Simulation summary

InAl3P4 in Cm, (010) surface, 9.8 Å film
functional: HSE06
calculated smallest direct gap: 2.646 eV

rhombohedral Ge₁₁Si₅ in R3m, Al_Ge center (site 8 of 11), 9.09% Al-doped
functional: PBEsol
calculated gap between filled and empty levels: 0.000 eV

Ga5Al2Sb7 in Cm, In substituting for Ga (site 5 of 5), 1 in 15
functional: PBEsol
substitution energy: 0.17 eV

Fe3C-type Pt₃Si
functional: HSE06
density of states within about 0.4 eV of the Fermi level: 0.213 states/eV per atom

Zr4C3P in R-3m, neutral N interstitial, 32-atom cell, from the pure elements
functional: r2SCAN+SOC
remark: doubtful: it includes the strain energy of another functional's geometry
defect formation energy: 1.81 eV

orthorhombic Ag₂SnS₂Te(100) surface in Cmc2₁, 6.1 Å thick layer
functional: r2SCAN
electron affinity: 4.13 eV

hexagonal YPdZn(10-10) surface in P-62m, 6.2 Å thick layer
functional: PET-MAD-S 1.6 (machine-learned potential)
surface energy: 1.51 J/m2

YbRh2Si2 in I4/mmm, Fe substituting for Rh, 1 in 10
functional: r2SCAN
lattice constant a: 4.036 Å
lattice constant c: 9.872 Å
mean distance from the doped site to its 4 nearest neighbours: 2.285 Å
change in volume per atom: -0.969 %

orthorhombic Al₈P₅Sb₃ in Amm2, neutral V_P center (site 1 of 4), pure-element reservoirs, 32-atom supercell
functional: PET-OMat-S (machine-learned potential)
defect formation energy: 3.86 eV

tetragonal UFeAs₂(100) surface in P4/nmm, 3.9 Å thick layer
functional: PBEsol
remark: doubtful
work function: 4.46 eV

rhombohedral Al₄Zr₂C₅ in R-3m, Pb_Zr center, site fraction 1/6
functional: MS-PBEl
density of states within about 0.4 eV of the Fermi level: 0.160 states/eV per atom

monoclinic Cs₄AcY₃Te₈ in C2/m
functional: r2SCAN
mean distance from Ac to its 6 nearest neighbours: 3.309 Å
mean distance from Y to its 6 nearest neighbours: 3.142 Å

cubic Li₆PO₅Cl in F-43m, neutral V_Li center, calculated in a cell of 52 atoms
functional: HSE06
calculated widest gap near the Fermi level: 5.177 eV
calculated gap between filled and empty levels: 2.005 eV
net spin moment of the cell: 1 μB
largest spin moment on one atom: 0.835 μB

tetragonal Si₆C in I-4m2
functional: HSE06
density of states within about 0.4 eV of the Fermi level: 0.020 states/eV per atom

BeHg2Te3 in Cmc21
functional: HISS
mean electron mass: 0.10 m_e

AgCl in P42/mnm, (100) surface, 7.1 Å film
functional: LDA
electron affinity: 4.87 eV
observed: AgCl (Fm-3m): electron affinity = 3 eV